Calculated properties

Q: What does RPBE ΔSCF on r²SCAN+rVV10 geometries give for a surface Mo atom (bonded to 10 Mo, and to N and Mo of the adsorbate; 0.1 Å above the adsorbate-free surface's top heavy atom; one of 2 alike) beside intact adsorbed Mo(NMe2)4 on bare Mo(110) (coverage 0.89 per nm²) (remark: its lab check passed, but had no case like this; partly dissociated, with a bond stretched by over 18%)?
A: The core-level Mo 3d5/2 binding energy (from the Fermi level, calibrated to one measured line) is 227.83 eV and the core-level Mo 3d5/2 binding-energy shift (relative to the substrate's own line) is -0.07 eV.

Q: What does RPBE on rescaled r²SCAN geometries give for Br trapped at a vacancy of Al in Ru2Al3 (I4/mmm) (the lowest of the inequivalent Al sites, Br next to 5 Ru and 5 Al) (remark: not checked against measurements; the small cell strains the interstitial, raising its energy)?
A: The binding energy of interstitial Br to the vacancy (positive if they attract, without zero-point energy) is 5.58 eV and the binding energy of interstitial Br to the vacancy (positive if they attract, with zero-point energy from r2SCAN) is 5.59 eV.

Task: estimate the r2SCAN result for Mg at the Σ9 (114)[1-10] symmetric tilt grain boundary in fcc Ir (substituting for Ir 1.8 Å from the boundary plane, one solute atom per 1.25 nm²) (remark: this method missed its lab check).
Answer: segregation energy from a substitutional site in bulk Ir (negative if bound) -0.23 eV

Q: What does ωB97M-V//ωB97X-D3(BJ) give for the gas-phase ligand exchange Pt(CH2CHCH2)2 + SiH3N(CH3)2 → Pt(CH2CHCH2)(N(CH3)2) + SiH3CH2CHCH2 (remark: not checked against measurements)?
A: The transition-state enthalpy at 298 K (relative to the separated reactants, singlet path, step 2 of 2) is 97.1 kJ/mol.

Q: What does PBEsol give for a single Sb adatom on Si(100)-(2×1), with one H on each dimer atom (remark: not checked against measurements)?
A: The adsorption energy from the free atom (negative if bound) is -2.215 eV.

Q: What does r2SCAN give for Zr-site Sn (Sn_Zr) in ZrB2 (P6/mmm, no. 191) (remark: not checked against measurements; may not be converged with the cell's size)?
A: The solution energy (against bulk Sn and bulk Zr) is 6.68 eV.

Q: What does r²SCAN+rVV10 give for the ligand transfer F* + BI3 → I* + BFI2, which hands I to a top Al atom (originally bonded to 3 O and 3 F) on fluorinated α-Al2O3(0001) with 15.3 F/nm² (1.37 nm² slab cell) (remark: not checked against measurements; a surface atom is also pulled from its site; the product has a lower form)?
A: The reaction energy (from the separated reactants to the separated products) is 2.22 eV and the desorption energy of the gaseous product is 0.51 eV.

Task: estimate the optB86b-vdW on r²SCAN geometries result for Zr-site Cu (Cu_Zr) in ZrSi2 (Cmcm, no. 63) (remark: not checked against measurements).
Answer: solution energy (against bulk Cu and bulk Zr) 3.61 eV

Task: estimate the r2SCAN result for an Al–Ti defect pair (Al_Zr–Ti_Hf) in ZrHfO4 (Pc, no. 7) (polar o-phase, (001) planes stacked Hf/Zr/Hf/Zr, q = -1).
Answer: Bader charge of O (one atom 1.3 Å from the defect's centre) -1.22 e, Bader charge of O (one atom 1.7 Å from the defect's centre) -1.42 e, Bader charge of O (one atom 2.3 Å from the defect's centre) -1.27 e, Bader charge of O (one atom 2.4 Å from the defect's centre) -1.43 e, Bader charge of O (one atom 2.6 Å from the defect's centre, the lower in value of 2 sorts there) -1.42 e and Bader charge of O (one atom 2.6 Å from the defect's centre, the higher in value of 2 sorts there) -1.26 e

Q: What does r²SCAN+rVV10 give for 4H polytype SiC(11-20), adsorbed F coverage 7.5 nm⁻² on the initially clean surface (1.07 nm² slab cell) (remark: this method missed its lab check on level shifts)?
A: The shift of the vacuum level from the unmodified surface (against the potential deep in the slab) is 1.04 eV.

Task: estimate the DD-RSH-CAM result for La-site Ag (Ag_La) in bixbyite La2O3 (24d Wyckoff site with 6 oxygen neighbors, average site–O distance 2.45 Å) (remark: this charge state isn't settled).
Answer: distance from the Ag atom to its nearest neighbour, O (charge +3) 2.00 Å, displacement of the Ag atom from the lattice site (charge +3) 0.95 Å, distance from the Ag atom to its nearest neighbour, O (charge +2) 2.17 Å, displacement of the Ag atom from the lattice site (charge +2) 0.85 Å, distance from the Ag atom to its nearest neighbour, O (charge 0) 2.01 Å and displacement of the Ag atom from the lattice site (charge 0) 0.95 Å

Q: What does rev-vdW-DF2 give for the elementary step CH3CH2C* + * → CH3CHC* + H* on Mo5Si3(110) with Si termination (remark: not checked against measurements)?
A: The reaction energy (each species adsorbed separately) is -0.04 eV.

Q: What does r²SCAN with HSE06 band edges give for Re on Al's site in GaAl7N8 (Cm) (an ordered alloy, on the 4b site with 4 N neighbours at a mean 1.89 Å, in the growth that favours it most, with chemical potentials relative to the elements of 0 eV for Re and -2.23 eV for Al) (remark: not checked against measurements)?
A: The formation energy with Fermi level at valence band top (charge +2) is -0.67 eV, the formation energy with Fermi level at valence band top (charge +1) is 1.75 eV, the formation energy with Fermi level at valence band top (charge 0) is 5.01 eV, the formation energy with Fermi level at valence band top (charge -1) is 9.45 eV, the formation energy with Fermi level at valence band top (charge -2) is 14.35 eV and the formation energy with Fermi level in mid gap is 4.37 eV.

Q: What does transition-state theory on HSE06-D3(BJ)//r²SCAN+rVV10 with a ωB97M-V cluster correction give for the reaction O-Si(SiCl3)Cl2* + tBuOH → O-Si(SiCl3)Cl(OtBu)* + HCl (co-reactant's ligand exchange; following O-H* + Si2Cl6 → O-Si(SiCl3)Cl2* + HCl; the grafted Si is bonded to one O of the surface; SiCl3 = trichlorosilyl) on α-cristobalite SiO2(101) with 4.9 single silanols per nm² (1.63 nm² cell) (remark: r2SCAN+rVV10 missed its lab check on barriers; a higher saddle may lie on the way)?
A: The log10 of the rate constant of crossing the barrier in s⁻¹ (from the adsorbed state, 100 °C) is 3.9, the log10 of the rate constant of crossing the barrier in s⁻¹ (from the adsorbed state, 200 °C) is 5.7, the log10 of the rate constant of crossing the barrier in s⁻¹ (from the adsorbed state, 300 °C) is 6.8 and the log10 of the rate constant of crossing the barrier in s⁻¹ (from the adsorbed state, 400 °C) is 7.7.

Task: estimate the LAK on r²SCAN geometries result for MgZnO2 (Pmc21) with Sb on 6.25% of the Zn sites (1.3×10²¹ cm⁻³) (ordered alloy, periodic array of neutral dopants, at the undoped r2SCAN lattice, site symmetry m, no spin-orbit coupling) (remark: not checked against measurements; another form is close in energy, and other methods may prefer it).
Answer: spectral weight kept by the unfolded band (at the Fermi surface) 64 %, share of the band on Sb (at the Fermi surface) 15 % and share of the band on the replaced atom before doping (at the Fermi surface) 2.0 %

Task: estimate the HSE06 result for Mg on B's site next to a vacancy of B in BN (F-43m) (charge -1, spin 1/2, about C1 symmetry, nucleus: B with 4 N at 1.51 to 1.58 Å, 1.51 Å from the atom with the most spin) (remark: the ground state is unsure; in a test radical the isotropic part was over 25% off the all-electron value).
Answer: principal ¹¹B hyperfine value (smallest in size) -13.1 MHz, principal ¹¹B hyperfine value (middle in size) -20.7 MHz, principal ¹¹B hyperfine value (largest in size) -21.6 MHz and core-polarization part of the isotropic ¹¹B hyperfine coupling 1.98 MHz